Simulation summary

TiN(111), with a full layer of O in the places of the next N, and H on one O in three, carrying the product of O-H* + MoCp2H2 → O-MoH(C5H5)2* + H2, H2 adsorbed, 0.93 nm² cell, gas at 10 Pa | transition-state theory on optB88-vdW//r2SCAN+rVV10 (remark: not checked against measurements; the precursor's own reaction is doubtful; the reference surface relaxed to a lower form) | log10 of the equilibrium fractional coverage by the intact molecule, ignoring reactions (250 °C) -7.6
bare W(110), HfCl4 adsorbed on a full inhibitor layer of butanethiol (bound by BuSH → C4H9S* + ½ H2; 6.1 per nm²), less one molecule per cell,, 1.48 nm² cell, gas at 10 Pa | transition-state theory on r2SCAN+rVV10 (remark: not checked against measurements; the reference layer relaxed to a lower form; with estimated vibrations) | log10 of the equilibrium fractional coverage by the intact molecule, ignoring reactions (250 °C) -9.2
pristine amorphous HfO2, bis(ethylcyclopentadienyl)ruthenium adsorbed, cell footprint 1.19 nm², gas pressure set to 10 Pa | transition-state theory on ωB97M-V//r2SCAN+rVV10 (remark: not checked against measurements; crowded by its periodic images; one patch of a glass that a learned potential made) | log10 of the equilibrium fractional coverage by the intact molecule, ignoring reactions (250 °C) -0.1
amorphous SiO2 surface with an OH density of 4.1 nm⁻², H2 adsorbed on a full inhibitor layer of dichlorodimethylsilane (bound by SiMe2Cl2 + H* → SiC2H6Cl* + HCl; 2.8 per nm²), cell footprint 1.45 nm², gas pressure set to 10 Pa | transition-state theory on ωB97M-V//r2SCAN+rVV10 (remark: r2SCAN+rVV10 missed its lab check on layers' densities and losses; one patch of a glass that a learned potential made; the slab has a lower form) | log10 of the equilibrium fractional coverage by the intact molecule, ignoring reactions (250 °C) -7.5